Computed values

crystal & space group & functional & depth of absorption at 30.4 nm by TDDFT [nm] & depth of absorption at 58.4 nm by TDDFT [nm] & reflectance at 30.4 nm by TDDFT [%] & reflectance at 58.4 nm by TDDFT [%] \\
\hline
In2AlP3 & I-4m2, no. 119 & r²SCAN & 48.0 & 33.8 & 0.10 & 2.8 \\
Bi3FeO7 & C222_1, no. 20 & r²SCAN & 14.7 & 11.1 & 0.71 & 7.6 \\